- clean Mo(110) surface, reaction MoO2Cl2 → MoO2Cl* + Cl* at a full inhibitor layer of trimethoxy(phenyl)silane (bound by SiPh(OMe)3 → SiC9H13O3* + ½ H2; 1.3 per nm²), 1.54 nm² cell: r²SCAN+rVV10 (remark: an unconfirmed saddle) transition-state Bader charge of the reacting Cl atom -0.66 e